Computed values

Compound; Space group; System; Method; Result
IrNi3La2Si4; P4mm; 193Ir Mössbauer resonance; r2SCAN; δ(Ir) relative to metallic Ir 1.10 mm/s
IrV6Si; Pm-3; 193Ir Mössbauer resonance; r2SCAN; "δ(Ir) relative to metallic Ir 2.52 mm/s; Mössbauer quadrupole splitting of iridium 0.00 mm/s"
IrAlPbO6; P-31c; 193Ir Mössbauer resonance; r2SCAN; δ(Ir) relative to metallic Ir 0.15 mm/s
CuIrRhTi; Pmmm; 193Ir Mössbauer resonance; r2SCAN; δ(Ir) relative to metallic Ir 0.80 mm/s
IrHg2F8; C2/m; 193Ir Mössbauer resonance; r2SCAN; δ(Ir) relative to metallic Ir -1.62 mm/s
MnIrGe2; C2/m; 193Ir Mössbauer spectrum; r2SCAN; δ(Ir) relative to metallic Ir -0.46 mm/s
AlIrSr; P4/nmm; 193Ir Mössbauer resonance; r2SCAN; δ(Ir) relative to metallic Ir 1.85 mm/s
IrFeKO6; C2; 193Ir Mössbauer resonance; r2SCAN; δ(Ir) relative to metallic Ir 1.61 mm/s
IrBa2O4; P21/c; 193Ir Mössbauer resonance; r2SCAN; δ(Ir) relative to metallic Ir 1.60 mm/s
CaIrIn; Pnma; 193Ir Mössbauer spectrum; r2SCAN; δ(Ir) relative to metallic Ir 0.86 mm/s
NiIrGe; Pnma; 193Ir Mössbauer spectrum; r2SCAN; δ(Ir) relative to metallic Ir -0.59 mm/s
Ir3Sc2Ge; R-3m; 193Ir Mössbauer resonance; r2SCAN; δ(Ir) relative to metallic Ir 0.44 mm/s